Computed values

Pd6Au2B (space group P-3m1) by r2SCAN meta-GGA => ρ_calc 13.02 g/cc, energy above the lowest-energy combination of other phases -29 meV per atom, cohesive energy (E_coh) 4.39 eV atom⁻¹, density of states at the Fermi energy 0.30 per eV per atom
LaTm3S6 (space group P21/m, #11) by r2SCAN meta-GGA => ρ_calc 6.00 g/cc, energy above the lowest-energy combination of other phases -10 meV per atom
Ca2Ag6Al11 (space group R-3m, #166) by r2SCAN meta-GGA => ρ_calc 4.96 g/cc, cohesive energy (E_coh) 3.38 eV atom⁻¹, density of states at the Fermi energy 0.24 per eV per atom
TbRhSb (space group P63mc) by r2SCAN meta-GGA => ρ_calc 9.82 g/cc, density of states at the Fermi energy 0.637 per eV per atom
V2TeI2 (space group P63/mmc, #194) by r2SCAN meta-GGA => ρ_calc 5.40 g/cc, energy above the lowest-energy combination of other phases 6 meV per atom, cohesive energy (E_coh) 3.59 eV atom⁻¹
HgHfF6 (space group R-3, #148) by r2SCAN+rVV10 => ρ_calc 6.77 g/cc, energy above the lowest-energy combination of other phases 65 meV per atom, cohesive energy (E_coh) 4.72 eV atom⁻¹
tetragonal BaC2 (space group I4/mmm, #139) by r2SCAN meta-GGA => ρ_calc 3.86 g/cc, cohesive energy (E_coh) 5.84 eV atom⁻¹; vs experiment: density = 3.9 g/cm³ (X-ray density)
RbTlCl2 (space group Fd-3m) by r2SCAN meta-GGA => ρ_calc 4.31 g/cc, energy above the lowest-energy combination of other phases 5 meV per atom, cohesive energy (E_coh) 3.05 eV atom⁻¹